DFT results

Measurements on CaO2 (tetragonal, I4/mmm) find a formation enthalpy of -659 kJ/mol. Within hybrid DFT (HSE06), calcium dioxide (CaO2) in C2/c is found to have a formation enthalpy of -1.98 eV per atom.

Sr4CaCdP2Bi2 in P4/mmm was studied in DFT (PBEsol), where its formation enthalpy equals -0.82 eV per atom.